1. P_Al substitution at the CSL Σ3 (112)[1-10] symmetric tilt boundary in Al3Sc with the L1_2 structure, replacing aluminum 1.8 Å from the grain-boundary plane, one solute atom for every 1.64 nm²: DFT-r2SCAN (remark: not checked against measurements) segregation energy relative to a substitutional site in bulk Al3Sc (negative = favorable segregation) -0.50 eV